Calculated properties

monoclinic HfO2, point defect Cu_i by HSE06 => shortest Cu–O bond length, q = +3 1.81 angstrom, shortest Cu–O bond length, q = +2 1.91 angstrom, shortest Cu–O bond length, q = +1 1.90 angstrom, shortest Cu–O bond length, q = -1 1.95 angstrom
tetragonal SnO, point defect Cu_Sn by DD-RSH-CAM => shortest Cu–O bond length, q = 0 1.94 angstrom, displacement of Cu from the lattice site in charge state 0 0.82 angstrom
sapphire (Al2O3), point defect Cu_Al by DD-RSH-CAM => shortest Cu–O bond length, q = -1 1.91 angstrom, displacement of Cu from the lattice site in charge state -1 0.09 angstrom, shortest Cu–O bond length, q = -2 1.94 angstrom, displacement of Cu from the lattice site in charge state -2 0.53 angstrom
rhombohedral NbLiO3 (space group R3c, no. 161), point defect Cu_Li by DD-RSH-CAM => shortest Cu–O bond length, q = +4 1.92 angstrom, displacement of Cu from the lattice site in charge state +4 0.15 angstrom, shortest Cu–O bond length, q = +3 1.95 angstrom, displacement of Cu from the lattice site in charge state +3 0.20 angstrom, shortest Cu–O bond length, q = +2 1.97 angstrom, displacement of Cu from the lattice site in charge state +2 0.22 angstrom
trigonal YOF, point defect Cu_i by r2SCAN => shortest Cu–O bond length, q = +3 1.91 angstrom, shortest Cu–O bond length, q = +2 1.89 angstrom
ferroelectric TaLiO3, point defect Cu_Li by HSE06 => shortest Cu–O bond length, q = 0 2.00 angstrom, displacement of Cu from the lattice site in charge state 0 0.56 angstrom
B-Ta2O5 (space group C2/c), Cu on Ta's site by r2SCAN => shortest Cu–O bond length, q = -4 1.99 angstrom, displacement of Cu from the lattice site in charge state -4 0.05 angstrom